Simulation summary

r2SCAN+D3(BJ) predicts that Hf4O4TeS3 (I4mm) (I4mm order with 43% unlike pairs) has an energy relative to the I4mm ordering with 57% unlike pairs of -0.013 meV atom⁻¹.